Computed values

Task: estimate the RPBE result for ruthenium (0001) with an overlayer of platinum (strain −1%, temperature 65 °C, pressure 10000 Pa).
Answer: lowest ΔE for place exchange with the second layer 0.97 eV and activation barrier for the O + H reaction 0.72 eV

Q: What does r2SCAN give for NaMg<sub>5</sub>O<sub>5</sub>F (P4/mmm)?
A: The mass density is 3.49 g/cm3 and the atomisation energy per atom is 4.97 eV/atom.

Task: estimate the PBE result for ThPb<sub>3</sub> (Pm-3m).
Answer: ΔE<sub>f</sub> -0.23 eV/atom

Task: estimate the PBE result for BaY<sub>4</sub>In<sub>3</sub>Sn<sub>2</sub> (P4/mmm).
Answer: mass density 6.20 g/cm3, atomisation energy per atom 3.74 eV/atom and electronic DOS g(E<sub>F</sub>) 0.56 per eV per atom

Q: What does r²SCAN+rVV10 give for CuNbCl<sub>6</sub> (Cm)?
A: The mass density is 3.23 g/cm3, the decomposition energy (negative if stable) is 1 meV/atom and the atomisation energy per atom is 3.69 eV/atom.

Q: What does our DFT code (PBEsol) give for ZrO2: monoclinic ZrO2 with 1 Nb added, and 1 O and 1 Zr removed, in charge state +1, structure 483c89?
A: The energy change from the start is -0.25 eV.

Task: estimate the HSE06+D3 result for zirconium nitride fluoride (P-42<sub>1</sub>m).
Answer: ΔE<sub>f</sub> -2.69 eV/atom

Q: What does r²SCAN+rVV10 give for ScCuZnP<sub>2</sub> (P3m1)?
A: The mass density is 4.87 g/cm3, the decomposition energy (negative if stable) is -23 meV/atom and the atomisation energy per atom is 4.25 eV/atom.

Task: estimate the PET-OMat, on slabs that it relaxed and DFT didn't result for xenotime yttrium phosphate.
Answer: area-weighted surface energy ⟨γ⟩ from the Wulff construction (MLIP-relaxed slabs, no DFT relaxation) 0.77 J/m2, percentage of total facet area on the dominant form of the equilibrium habit, from slabs relaxed by a machine-learned force field (MLFF) alone 61 %, Wulff shape flatness (slabs relaxed with an MLIP only) 1, Wulff shape elongation (slabs relaxed with an MLIP only) 1.82 and ECS sphericity from surface slabs optimised with an ML potential alone 0.84

Task: estimate the VASP (PBEsol with hybrid band edges) result for GaP, doped with 10^17.5 cm⁻³ Mg, grown at 1000 °C with anion share 0.7 and 10^−2 bar of hydrogen.
Answer: log10 of the hole concentration in cm⁻³ 17.45, acceptor transition level relative to the VBM 0.0392 eV and dopant supersaturation -0.462 eV

Q: What does r2SCAN give for HfOs<sub>3</sub>B<sub>4</sub> (P6<sub>3</sub>/m)?
A: The magnetic moment per atom is 0.00 μB/atom.

Q: What does PBE give for La<sub>3</sub>Sb (Pm-3m)?
A: The ΔE<sub>f</sub> is -0.62 eV/atom.

Q: What does G0W0@r²SCAN, before the exciton give for β-Ca2SiO4 (P21/c)?
A: The one-shot GW bandgap before subtracting the exciton binding energy is 7.84 eV.

Q: What does our DFT code (r²SCAN) give for Mg-doped (10^16.5 cm⁻³) cubic GaN alloyed with 30% cubic AlN, grown at 1400 °C under 10^−1 bar of hydrogen with an anion share of 1 and then annealed at 800 °C (remark: hydrogen from H2 or its compound with the anion, whichever gives it the lower chemical potential)?
A: The Fermi level E<sub>F</sub> at room temperature is 0.229 eV.

Q: What does VASP (PBEsol with hybrid band edges) give for phosphorus-doped CdTe containing 50 mol% ZnTe, with a dopant concentration of 10^17.25 cm⁻³, after growth in 10^0 bar of hydrogen at 1000 °C and anion share 0.75 followed by annealing at 400 °C (remark: in holes, at the solubility limit)?
A: The log₁₀(doping limit/cm⁻³) is 18.40.

Q: What does r²SCAN+rVV10 give for the (110) facet of half-Heusler YbPtBi?
A: The E<sub>surf</sub> is 1.12 J/m2.

Q: What does r2SCAN give for Ti4Nb2Ga2C5 (P-3m1)?
A: The atomic volume is 12.3 Å³ per atom.

Q: What does r2SCAN give for RaBaPt<sub>2</sub>P<sub>2</sub> (P2<sub>1</sub>)?
A: The atomic volume is 24.2 Å³ per atom.

Q: What does r2SCAN give for Pd<sub>4</sub>Sn (I4/m)?
A: The mass density is 11.47 g/cm3, the decomposition energy (negative if stable) is 2 meV/atom, the atomisation energy per atom is 4.34 eV/atom and the electronic DOS g(E<sub>F</sub>) is 0.44 per eV per atom.

Task: estimate the r2SCAN result for CaSnSe<sub>2</sub> (R-3m).
Answer: calculated band gap 1.26 eV

Q: What does r2SCAN give for the (310) facet of Ca<sub>4</sub>LaO<sub>5</sub> (I4/m)?
A: The workfunction is 2.92 eV.

Task: estimate the r²SCAN+rVV10 result for Rb<sub>4</sub>CuCl<sub>5</sub> (C2/m).
Answer: self-trapping energy E<sub>ST</sub> of a hole 1.99 eV and hole polaron level depth (ε<sub>pol</sub> − E<sub>VBM</sub>) 2.93 eV

Q: What does r2SCAN give for NaCaPd<sub>2</sub>P<sub>2</sub> (Pmc2<sub>1</sub>)?
A: The magnetic moment per atom is 0.00 μB/atom.

Task: estimate the r²SCAN+rVV10 result for Ga2HfZrSe2 (P4mm).
Answer: atomic volume 18.9 Å³ per atom

Task: estimate the PBE result for the (221) facet of CuZn<sub>3</sub>Te<sub>4</sub> (P-43m).
Answer: E<sub>surf</sub> 0.33 J/m2

Task: estimate the DFT code (PBEsol) result for HfO2: monoclinic HfO2 with 2 C and 1 N added, and 1 O removed, in charge state +1, structure ed9dbd.
Answer: energy change from the start -1.58 eV

Task: estimate the HSE06 result for ZnSbF<sub>7</sub> (Imma).
Answer: calculated minimum vertical gap between the valence and conduction bands 5.65 eV and calculated band gap with SOC 5.65 eV

Q: What does r2SCAN give for Si: the Si(001) surface with 1 As, 2 B and 2 H added, structure 00c74e?
A: The energy change from the start is -1.25 eV.

Task: estimate the r²SCAN (on a learned potential's structures, which DFT didn't relax again where its forces were small, with any size correction from that potential's own relaxations) result for tetragonal sodium thiophosphate (ion: Na, by: vacancy, directions: 3).
Answer: sodium vacancy migration energy for three-dimensional diffusion 0.14 eV

Task: estimate the Golden-rule ionisation rates on PBE orbitals with energies corrected to HSE06 result for 40 µm of 3C-GaN, doped to 2e15 cm⁻³.
Answer: hole impact ionization threshold energy 4.15 eV

Task: estimate the r2SCAN result for NaAlSe2 (I4/mcm).
Answer: magnetic moment per atom 0.00 μB/atom

Q: What does PBE give for YNb9 (P4/nmm)?
A: The mass density is 7.92 g/cm3, the decomposition energy (negative if stable) is 46 meV/atom, the atomisation energy per atom is 6.66 eV/atom and the electronic DOS g(E<sub>F</sub>) is 1.52 per eV per atom.